DFT results

crystal; case; method; remark; total energy minus that of 0.5 rutile TiO₂ and 0.5 rutile SnO₂ combined [meV per formula unit]
rutile (110) TiO₂/SnO₂ SL; repeating sequence of 1 then 1 cation planes, unstressed cell; DFT-LDA; not checked against measurements; 102.6
rutile TiO2 with 4 Sn for Ti in 8 formula units; one quasi-random cell, stress-free; DFT (PBEsol); not checked against measurements; 84.3